Relaxed structures from a DFT study of Hf on C's site in C (Fd-3m)

They can include metastable forms and reference structures, such as a clean host or a free molecule. Learned potentials proposed many of the starting structures, and made any amorphous part.

A periodic cell (C255Hf, charge +1, net moment 1 μB), relaxed in r2SCAN:
256
Lattice="-7.1201 7.1201 7.1201 7.1201 -7.1201 7.1201 7.1201 7.1201 -7.1201" pbc="T T T"
C 6.234 6.228 -6.226
C 7.12 5.34 -5.34
C 5.34 7.115 -5.337
C 6.23 4.451 -4.451
C 8.005 6.228 -4.455
C 4.449 6.226 -4.448
C 6.226 8.001 -4.446
C 3.56 3.56 -3.56
C 7.12 3.563 -3.56
C 5.341 5.338 -3.561
C 8.89 5.341 -3.571
C 7.116 7.115 -3.56
C 5.329 8.876 -3.55
C 6.233 2.673 -2.668
C 9.8 2.684 -2.663
C 4.453 4.449 -2.674
C 8.007 4.452 -2.672
C 6.228 6.226 -2.67
C 4.444 7.997 -2.664
C 7.124 1.8 -1.758
C 10.687 1.784 -1.774
C 5.34 3.56 -1.781
C 8.897 3.565 -1.778
C 3.567 5.337 -1.787
C 7.116 5.338 -1.781
C 5.339 7.112 -1.775
C 3.556 8.894 -1.777
C 1.777 10.679 -1.778
C 6.233 0.891 -0.885
C 9.801 0.896 -0.872
C 4.452 2.668 -0.891
C 8.01 2.681 -0.878
C 6.23 4.449 -0.89
C 2.685 4.453 -0.905
C 9.779 4.452 -0.897
C 4.453 6.226 -0.89
C 8.004 6.228 -0.891
C 2.668 8.005 -0.889
C 6.23 7.995 -0.876
C 4.446 9.783 -0.88
C 2.662 11.569 -0.883
C 0.003 -0.001 0.001
C 7.121 0 0.005
C 10.688 -0.002 0.011
C 1.78 1.778 0
C 5.34 1.779 0.001
C 8.899 1.783 0.008
C 12.46 1.772 0
C 3.563 3.559 0
C 7.119 3.564 0.005
C 10.67 3.555 -0.004
C 1.795 5.334 -0.016
C 5.341 5.338 0.001
C 8.891 5.339 -0.004
C 3.567 7.12 0.001
C 7.117 7.113 0.006
C 1.781 8.899 -0.002
C 5.342 8.895 0.006
C 0.001 10.684 -0.002
C 3.558 10.679 0.003
C 1.777 12.46 0.002
C 0.963 4.377 0.816
C 6.229 -0.891 0.891
C 9.791 -0.892 0.896
C 0.89 0.887 0.889
C 4.453 0.886 0.889
C 8.008 0.889 0.893
C 11.568 0.882 0.896
C 2.683 2.658 0.895
C 6.23 2.67 0.89
C 9.782 2.665 0.893
C 4.455 4.448 0.89
C 8.006 4.451 0.892
C 2.691 6.23 0.893
C 6.232 6.227 0.893
C 0.885 8.018 0.894
C 4.458 8.013 0.894
C 2.673 9.794 0.893
C 0.889 11.572 0.891
C 7.118 -1.78 1.78
C 10.68 -1.782 1.783
C 1.778 -0.001 1.777
C 5.34 -0.001 1.777
C 8.893 -0.007 1.783
C -0.002 1.771 1.782
C 3.566 1.774 1.777
C 7.118 1.78 1.779
C 10.655 1.753 1.784
C 1.792 3.548 1.781
C 5.342 3.561 1.779
C 8.894 3.558 1.78
C 3.573 5.34 1.785
C 7.119 5.34 1.781
C 5.346 7.121 1.783
C 1.855 7.162 1.803
C 0.005 8.913 1.775
C 3.587 8.923 1.782
C -1.781 10.683 1.78
C 1.782 10.684 1.779
Hf -0.183 5.648 1.962
C 2.669 -2.667 2.666
C 6.232 -2.668 2.667
C 9.789 -2.671 2.67
C 4.447 -0.889 2.664
C 8.006 -0.893 2.668
C 2.668 0.887 2.665
C 6.228 0.891 2.665
C 9.776 0.875 2.67
C 11.523 2.621 2.669
C 0.89 2.653 2.677
C 4.454 2.67 2.666
C 8.006 2.67 2.668
C 2.692 4.449 2.681
C 9.78 4.444 2.671
C 6.232 4.452 2.668
C 4.464 6.234 2.676
C 8.008 6.229 2.67
C -0.875 8.029 2.655
C 2.728 8.061 2.685
C 0.897 9.8 2.673
C -1.049 4.191 2.829
C 1.223 6.446 2.942
C 3.551 0 3.548
C 5.339 1.785 3.55
C 3.564 -3.553 3.556
C 5.337 -1.778 3.552
C 8.898 -1.782 3.558
C 7.117 0.001 3.553
C 10.675 -0.008 3.561
C 1.779 1.772 3.56
C 8.894 1.775 3.557
C -0.011 3.489 3.611
C 10.661 3.545 3.564
C 3.57 3.558 3.563
C 7.119 3.566 3.553
C -1.815 5.292 3.595
C 1.871 5.343 3.64
C 5.348 5.342 3.563
C 8.897 5.339 3.56
C 3.595 7.131 3.58
C 0.058 7.172 3.629
C -1.78 8.899 3.559
C 1.799 8.926 3.571
C 4.444 -2.667 4.438
C 8.01 -2.672 4.445
C 2.649 -0.89 4.429
C 6.223 -0.886 4.436
C 9.79 -0.894 4.447
C 4.439 0.898 4.43
C 8.006 0.892 4.441
C 2.669 2.67 4.448
C 6.229 2.683 4.435
C -2.666 8.004 4.446
C -4.449 9.788 4.448
C 0.884 0.882 4.452
C -0.889 2.621 4.497
C 9.78 2.663 4.454
C -2.701 4.436 4.481
C 0.896 4.444 4.472
C 4.462 4.453 4.456
C 8.009 4.45 4.45
C -0.872 6.218 4.47
C 2.74 6.233 4.518
C 6.236 6.231 4.452
C 4.469 8.018 4.46
C 0.916 8.059 4.501
C 5.336 -3.562 5.33
C 8.9 -3.561 5.336
C 3.524 -1.779 5.303
C 7.114 -1.78 5.327
C 1.768 -0.002 5.332
C 5.32 0.011 5.304
C 8.899 0 5.332
C 3.554 1.784 5.333
C 7.117 1.803 5.313
C 1.784 3.555 5.35
C 5.344 3.567 5.336
C 7.123 5.341 5.341
C -5.339 7.119 5.339
C -1.778 7.118 5.341
C 5.352 7.12 5.348
C -3.559 8.898 5.339
C -0.004 1.753 5.365
C -1.784 3.545 5.358
C -3.574 5.335 5.353
C 0.009 5.333 5.356
C 3.597 5.341 5.376
C 1.804 7.128 5.373
C 8.005 -4.462 6.217
C 4.452 -4.45 6.231
C 6.219 -2.671 6.207
C 4.382 -0.887 6.16
C 8.007 -0.89 6.209
C 2.651 0.896 6.218
C 6.215 0.941 6.172
C 0.886 2.665 6.238
C 4.443 2.684 6.22
C 8.007 2.674 6.227
C -0.892 4.444 6.24
C 2.676 4.452 6.241
C 6.234 4.453 6.231
C -6.229 6.229 6.231
C -2.671 6.226 6.232
C 0.898 6.232 6.244
C -4.449 8.008 6.229
C 4.471 6.23 6.251
C 5.26 -1.777 7.028
C 7.096 0.042 7.045
C 7.119 -3.572 7.108
C 3.526 0.008 7.096
C 1.772 1.783 7.121
C 5.328 1.806 7.1
C 0 3.558 7.126
C 3.557 3.565 7.123
C -1.78 5.339 7.123
C 1.783 5.339 7.128
C 5.35 5.341 7.13
C -3.559 7.119 7.119
C 5.958 -0.675 7.677
C 6.223 -4.467 8.01
C 4.428 -2.676 8.003
C 2.656 -0.888 8.002
C 0.886 0.889 8.011
C 4.398 0.939 7.984
C -0.889 2.669 8.013
C 2.657 2.681 8.01
C 6.227 2.68 8.003
C -2.67 4.45 8.011
C 0.888 4.451 8.014
C 4.451 4.452 8.013
C -4.451 6.229 8.008
C 5.271 0.052 8.842
C 5.288 -3.631 8.911
C 3.543 -1.787 8.89
C 1.775 0 8.899
C 0.001 1.78 8.902
C 3.537 1.8 8.896
C -1.774 3.566 8.9
C 1.775 3.564 8.901
C -3.561 5.341 8.897
C 4.429 -0.902 9.771
C -0.885 0.891 9.791
C 2.665 0.891 9.786
C -2.655 2.683 9.791
C 0.89 2.67 9.79
C 4.448 2.673 9.786
C 0.003 -0.001 10.68
C 3.559 -0.002 10.677
C -1.77 1.785 10.681
C 1.779 1.779 10.68
C 0.001 3.561 10.678
C 2.668 -0.894 11.571
C 0.891 0.886 11.567
C -0.887 2.67 11.566
C 0.002 1.774 12.454
C -0.885 0.887 13.351

A periodic cell (C255Hf), relaxed in r2SCAN:
256
Lattice="-7.1201 7.1201 7.1201 7.1201 -7.1201 7.1201 7.1201 7.1201 -7.1201" pbc="T T T"
C 7.119 5.341 -5.341
C 5.338 7.121 -5.337
C 6.229 4.449 -4.451
C 4.451 6.232 -4.448
C 3.564 3.563 -3.561
C 5.341 5.34 -3.562
C 3.567 7.13 -3.558
C 2.679 2.678 -2.668
C 9.771 2.667 -2.66
C 8.006 4.449 -2.674
C 4.453 4.45 -2.673
C 2.687 6.25 -2.671
C 6.23 6.229 -2.675
C 4.453 8.014 -2.672
C 2.669 9.791 -2.669
C 3.561 1.781 -1.78
C 1.804 3.582 -1.773
C 5.34 3.551 -1.789
C 8.891 3.559 -1.779
C 3.567 5.347 -1.783
C 7.12 5.333 -1.791
C 1.786 7.131 -1.778
C 5.342 7.119 -1.786
C 3.56 8.902 -1.781
C 10.592 1.759 -1.716
C 2.67 0.894 -0.889
C 6.223 0.888 -0.888
C 4.45 2.668 -0.891
C 7.999 2.665 -0.885
C 6.228 4.432 -0.909
C 2.682 4.46 -0.885
C 0.897 6.248 -0.882
C 4.453 6.226 -0.9
C 2.67 8.014 -0.892
C 9.726 0.89 -0.832
C 0.93 2.692 -0.848
C 3.558 0 -0.001
C 7.108 -0.001 0.007
C 10.657 -0.007 0.026
C 1.797 1.787 0.019
C 5.336 1.778 0
C 8.865 1.776 0.032
C 0.005 3.582 0.026
C 3.564 3.559 0.002
C 7.115 3.552 -0.006
C 1.783 5.347 0.005
C 5.343 5.309 -0.034
C 0 7.131 0.007
C 3.56 7.119 -0.008
C 1.774 8.903 -0.004
C 6.228 6.172 0.828
C 2.668 -0.889 0.889
C 6.225 -0.887 0.892
C 9.779 -0.895 0.904
C 13.345 -0.891 0.892
C 0.89 0.894 0.892
C 4.448 0.89 0.891
C 7.989 0.891 0.908
C 11.561 0.889 0.9
C -0.89 2.678 0.9
C 2.679 2.67 0.9
C 6.225 2.666 0.89
C 9.783 2.668 0.898
C 4.451 4.442 0.884
C 8.014 4.437 0.881
C 0.893 4.46 0.904
C -0.892 6.25 0.908
C 2.67 6.233 0.891
C 0.886 8.014 0.892
C 4.452 8 0.872
C -0.891 9.791 0.891
C 2.66 9.783 0.881
C 0.888 11.571 0.889
C 5.36 7.057 1.693
C 3.56 -1.779 1.781
C 7.12 -1.772 1.781
C 10.68 -1.782 1.785
C 1.778 0 1.779
C 5.337 0.001 1.782
C 8.892 0.004 1.789
C -0.002 1.781 1.783
C 3.563 1.78 1.784
C 7.109 1.779 1.789
C 10.676 1.781 1.786
C -1.782 3.563 1.786
C 1.781 3.559 1.785
C 5.338 3.555 1.778
C 8.901 3.555 1.781
C -0.005 5.347 1.789
C 3.556 5.335 1.778
C 7.125 5.315 1.758
C -1.78 7.13 1.789
C 1.771 7.119 1.781
C -0.002 8.902 1.782
C 3.553 8.898 1.775
C -1.781 10.676 1.784
C 1.778 10.679 1.781
C 2.66 -2.661 2.678
C 6.239 -2.652 2.674
C 9.797 -2.664 2.673
C 0.886 -0.888 2.669
C 4.449 -0.887 2.671
C 8.013 -0.88 2.675
C -0.891 0.89 2.671
C 2.669 0.89 2.669
C 6.225 0.892 2.675
C 9.789 0.893 2.674
C -2.67 2.669 2.673
C 0.887 2.668 2.672
C 4.45 2.667 2.672
C 8.007 2.669 2.672
C 2.663 4.442 2.673
C 6.23 4.44 2.663
C -0.895 4.45 2.674
C -2.67 6.232 2.672
C 0.878 6.226 2.675
C 4.446 6.217 2.668
C -0.894 8.014 2.675
C 2.65 8 2.674
C -2.668 9.789 2.672
C 0.886 9.79 2.671
C 3.553 -3.554 3.562
C 7.182 -3.473 3.581
C 1.774 -1.775 3.558
C 5.342 -1.77 3.564
C 8.93 -1.746 3.564
C -0.001 0 3.557
C 3.56 0.001 3.558
C 7.12 0.007 3.564
C -1.781 1.779 3.56
C 1.779 1.778 3.558
C 5.339 1.78 3.561
C 8.899 1.783 3.563
C -3.557 3.556 3.561
C -0.011 3.551 3.562
C 3.556 3.555 3.559
C 7.118 3.558 3.559
C -1.784 5.34 3.563
C 1.744 5.309 3.564
C 5.33 5.327 3.552
C -3.559 7.121 3.559
C -0.008 7.119 3.564
C 3.472 7.057 3.581
C -1.781 8.899 3.561
C 1.769 8.897 3.564
C -0.002 10.678 3.558
C 8.067 -2.607 4.45
C 2.67 -0.887 4.446
C 0.89 0.888 4.445
C 4.453 0.892 4.447
C -0.895 2.666 4.448
C 2.669 2.666 4.447
C 0.869 4.432 4.449
C 8.01 4.448 4.446
C 2.606 6.172 4.45
C 6.211 6.214 4.432
C -0.894 9.786 4.447
C 4.452 -2.652 4.46
C 6.234 -0.878 4.456
C 8.01 0.896 4.452
C 6.229 2.67 4.45
C -2.672 4.449 4.451
C 4.441 4.44 4.452
C -0.897 6.229 4.452
C -2.671 8.01 4.45
C 0.876 8.005 4.456
C 6.431 -4.137 4.653
C 4.135 7.808 4.653
C 3.56 -1.772 5.341
C 1.786 -0.001 5.329
C 5.342 0.007 5.342
C 0 1.777 5.334
C 3.567 1.779 5.331
C 7.119 1.784 5.34
C -1.784 3.558 5.339
C 1.772 3.552 5.337
C 5.338 3.558 5.34
C 8.898 3.561 5.34
C -3.562 5.341 5.34
C -0.012 5.333 5.342
C 3.537 5.314 5.347
C 7.115 5.343 5.336
C -1.785 7.12 5.34
C -0.008 8.897 5.342
C 7.172 -5.271 5.394
C 5.36 -3.473 5.404
C 7.133 -1.747 5.355
C 1.746 7.106 5.355
C 5.27 7.067 5.394
C 6.211 -6.212 6.247
C 4.446 -4.447 6.244
C 2.67 -2.671 6.228
C 0.897 -0.898 6.213
C 4.453 -0.88 6.235
C -0.886 0.885 6.218
C 2.687 0.891 6.211
C 6.23 0.896 6.232
C -2.671 2.67 6.227
C 0.893 2.665 6.22
C 4.451 2.669 6.229
C 8.006 2.671 6.228
C -0.895 4.449 6.228
C 2.659 4.437 6.235
C 6.225 4.448 6.231
C -4.452 4.451 6.23
C -2.672 6.233 6.228
C 0.871 6.222 6.238
C 6.228 -2.607 6.288
C 4.427 6.189 6.272
C 7.115 -7.116 7.118
C 5.33 -5.331 7.133
C 3.556 -3.557 7.125
C 1.783 -1.785 7.113
C 0.013 -0.014 7.088
C 3.567 0.004 7.114
C -1.778 1.777 7.11
C 1.81 1.776 7.086
C 5.341 1.783 7.12
C -3.56 3.559 7.12
C 0 3.559 7.113
C 3.56 3.555 7.123
C 7.119 3.561 7.12
C -5.343 5.342 7.118
C -1.784 5.345 7.116
C 1.771 5.335 7.125
C 5.332 5.322 7.139
C 5.343 -1.746 7.152
C 0.947 0.89 7.948
C 4.451 -2.664 8.018
C 2.682 -0.895 8.001
C 4.453 0.893 8.01
C -0.882 2.667 7.992
C 2.676 2.668 8.004
C 0.886 4.449 8.012
C 4.449 4.44 8.021
C -2.664 4.459 8.001
C 0.062 1.759 8.814
C 3.564 -1.782 8.901
C 1.804 -0.007 8.878
C 3.564 1.781 8.898
C -1.779 3.566 8.895
C 1.784 3.563 8.898
C -0.689 0.688 9.477
C -2.732 2.731 9.729
C 2.679 -2.68 9.79
C 0.93 -0.931 9.769
C 2.679 0.889 9.783
C 0.902 2.673 9.788
C 0.052 -0.053 10.612
C 1.797 -1.798 10.673
C 1.791 1.789 10.672
Hf -1.528 1.527 10.934
C 2.67 -0.891 11.567
C 0.905 0.908 11.552
C 1.776 0.004 12.457
C 0.883 -0.884 13.344

A periodic cell (C255Hf, charge -1, net moment 1 μB), relaxed in r2SCAN:
256
Lattice="-7.1201 7.1201 7.1201 7.1201 -7.1201 7.1201 7.1201 7.1201 -7.1201" pbc="T T T"
C 7.112 5.346 -5.341
C 5.338 7.121 -5.339
C 6.227 4.451 -4.449
C 4.451 6.232 -4.449
C 3.564 3.562 -3.559
C 7.115 3.562 -3.561
C 5.339 5.342 -3.56
C 3.568 7.129 -3.558
C 2.679 2.674 -2.667
C 4.452 4.451 -2.67
C 8.002 4.455 -2.673
C 2.686 6.247 -2.67
C 6.228 6.232 -2.671
C 4.453 8.014 -2.67
C 2.672 9.788 -2.671
C 3.564 1.781 -1.78
C 7.115 1.779 -1.78
C 1.803 3.573 -1.77
C 5.341 3.554 -1.786
C 8.895 3.56 -1.783
C 3.567 5.346 -1.779
C 7.118 5.337 -1.785
C 1.786 7.128 -1.779
C 5.341 7.121 -1.78
C 3.561 8.901 -1.78
C 10.627 1.749 -1.738
C 2.675 0.893 -0.888
C 6.227 0.891 -0.89
C 9.743 0.89 -0.85
C 0.935 2.67 -0.85
C 4.452 2.669 -0.89
C 8.003 2.667 -0.888
C 6.228 4.438 -0.902
C 2.682 4.456 -0.884
C 0.896 6.242 -0.884
C 4.453 6.229 -0.892
C 2.668 8.014 -0.892
C 3.56 0.006 -0.004
C 7.113 0 0.005
C 10.67 -0.01 0.017
C 1.803 1.785 0.021
C 5.339 1.78 0
C 8.876 1.775 0.021
C 0.009 3.57 0.017
C 3.566 3.56 0.005
C 7.119 3.554 -0.004
C 1.784 5.345 0.005
C 5.344 5.317 -0.021
C -0.001 7.127 0.005
C 3.561 7.122 0.002
C 1.756 8.905 -0.021
C 2.663 -0.878 0.885
C 6.227 -0.884 0.889
C 9.785 -0.895 0.899
C 13.346 -0.891 0.893
C 0.891 0.894 0.893
C 4.45 0.893 0.89
C 7.997 0.891 0.903
C 11.567 0.888 0.893
C -0.888 2.673 0.893
C 2.682 2.669 0.903
C 6.229 2.667 0.89
C 9.788 2.666 0.893
C 4.452 4.444 0.889
C 8.016 4.438 0.885
C 0.894 4.455 0.899
C -0.892 6.243 0.903
C 2.672 6.233 0.895
C 6.229 6.184 0.851
C 0.883 8.013 0.889
C 4.456 8.017 0.89
C 2.624 9.79 0.851
C 0.877 11.576 0.885
C 5.37 7.068 1.738
C 3.507 8.931 1.738
C 3.547 -1.756 1.771
C 7.12 -1.775 1.783
C 10.681 -1.783 1.786
C 1.773 0.008 1.779
C 5.338 0.004 1.78
C 8.897 0.002 1.786
C -0.002 1.781 1.781
C 3.565 1.782 1.786
C 7.114 1.778 1.786
C 10.681 1.779 1.781
C -1.779 3.559 1.781
C 1.782 3.558 1.786
C 5.341 3.556 1.78
C 8.906 3.552 1.779
C -0.002 5.343 1.786
C 3.559 5.335 1.783
C 7.132 5.316 1.771
C -1.779 7.126 1.786
C 1.775 7.12 1.783
C -0.005 8.902 1.78
C -1.782 10.675 1.786
C 1.756 10.693 1.771
C 6.229 -2.654 2.676
C 9.797 -2.665 2.674
C 2.617 -2.617 2.67
C 0.873 -0.873 2.671
C 4.446 -0.881 2.667
C 8.015 -0.882 2.674
C -0.894 0.894 2.671
C 2.668 0.893 2.671
C 6.227 0.892 2.673
C 9.792 0.892 2.672
C -2.667 2.666 2.671
C 0.887 2.668 2.671
C 4.451 2.668 2.673
C 8.011 2.667 2.671
C -0.892 4.448 2.671
C 2.664 4.442 2.674
C 6.233 4.441 2.667
C -2.668 6.229 2.671
C 0.882 6.225 2.674
C 4.45 6.214 2.676
C -0.893 8.012 2.673
C 2.653 8.011 2.676
C -2.668 9.788 2.673
C 0.88 9.794 2.667
C 3.498 -3.498 3.528
C 7.181 -3.498 3.593
C 1.751 -1.751 3.554
C 5.339 -1.769 3.56
C 8.928 -1.751 3.566
C -0.009 0.009 3.558
C 3.558 0.005 3.559
C 7.121 0.005 3.562
C -1.781 1.78 3.56
C 1.778 1.78 3.56
C 5.339 1.78 3.56
C 8.901 1.78 3.56
C -3.552 3.551 3.558
C -0.009 3.551 3.562
C 3.558 3.555 3.562
C 7.121 3.555 3.559
C -1.781 5.338 3.56
C 1.751 5.311 3.566
C 5.339 5.329 3.56
C -3.556 7.118 3.559
C -0.005 7.118 3.562
C 3.498 7.058 3.593
C -1.781 8.9 3.56
C 1.768 8.9 3.56
C 4.45 -2.654 4.445
C 2.664 -0.882 4.447
C 0.887 0.892 4.449
C 4.451 0.892 4.448
C 8.011 0.893 4.45
C -0.894 2.666 4.45
C 2.668 2.667 4.45
C 6.227 2.668 4.448
C -2.669 4.448 4.449
C 0.873 4.433 4.45
C 8.015 4.442 4.447
C -4.443 6.225 4.447
C -0.894 6.229 4.45
C 6.229 6.214 4.445
C -2.668 8.012 4.448
C -0.893 9.788 4.448
C 2.653 9.789 4.445
C 8.062 -2.617 4.451
C 6.233 -0.881 4.453
C 4.446 4.441 4.453
C 2.617 6.177 4.451
C 0.88 8.006 4.453
C 6.451 -4.228 4.658
C 4.228 7.788 4.658
C 3.559 -1.775 5.337
C 7.132 -1.756 5.35
C 1.782 0.002 5.335
C 5.341 0.004 5.34
C -0.002 1.779 5.34
C 3.565 1.778 5.334
C 7.114 1.782 5.334
C -1.782 3.559 5.34
C 1.773 3.552 5.341
C 5.338 3.556 5.34
C 8.897 3.558 5.335
C -3.559 5.343 5.335
C -0.008 5.334 5.341
C 3.547 5.316 5.35
C 7.12 5.335 5.337
C -5.336 7.12 5.337
C -1.782 7.126 5.334
C 1.756 7.107 5.35
C 7.172 -5.309 5.382
C 5.37 -3.508 5.382
C 5.309 7.068 5.382
C 6.223 -6.224 6.23
C 4.456 -4.457 6.23
C 2.672 -2.673 6.226
C 0.894 -0.895 6.221
C 4.452 -0.884 6.232
C -0.888 0.888 6.227
C 2.682 0.891 6.218
C 6.229 0.893 6.23
C -2.673 2.672 6.227
C 0.891 2.666 6.228
C 4.45 2.667 6.23
C 7.997 2.669 6.218
C 2.663 4.438 6.236
C 6.227 4.444 6.232
C -4.455 4.455 6.221
C -0.895 4.451 6.228
C -2.669 6.242 6.218
C 0.877 6.224 6.236
C 6.229 -2.624 6.27
C 4.45 6.184 6.27
C 7.118 -7.118 7.119
C 5.339 -5.34 7.12
C 3.561 -3.562 7.119
C 1.784 -1.785 7.115
C 5.344 -1.757 7.141
C 0.009 -0.01 7.103
C 3.566 0 7.116
C -1.781 1.78 7.121
C 1.803 1.775 7.099
C 5.339 1.78 7.12
C -3.57 3.57 7.103
C -0.003 3.558 7.122
C 3.56 3.554 7.125
C 7.113 3.56 7.116
C -5.346 5.345 7.115
C 1.774 5.335 7.125
C 5.335 5.317 7.142
C -1.786 5.363 7.099
C 4.453 -2.669 8.013
C 2.681 -0.896 8.005
C 0.935 0.89 7.971
C 4.452 0.891 8.01
C -0.897 2.663 8.01
C 2.675 2.667 8.009
C 6.227 2.669 8.01
C 0.887 4.447 8.015
C 4.451 4.438 8.023
C -2.67 4.496 7.971
C 3.567 -1.786 8.899
C 1.803 -0.013 8.891
C 0.052 1.749 8.858
C 3.564 1.779 8.9
C -1.811 3.612 8.858
C 1.784 3.56 8.903
C -0.669 0.668 9.583
C -2.892 2.892 9.583
C 2.686 -2.687 9.791
C 0.942 -0.943 9.79
C 2.679 0.886 9.787
C 0.906 2.669 9.796
C 0.061 -0.062 10.648
C 1.808 -1.809 10.675
Hf -1.781 1.78 10.68
C 1.791 1.78 10.68
C 0.906 0.891 11.565
C 0.887 -0.887 13.346
